DFT results

crystal; functional; ⟨mh*⟩ [m_0]
double perovskite Cs2CuSbCl6; r2SCAN+rVV10, averaged at 300 K; 0.46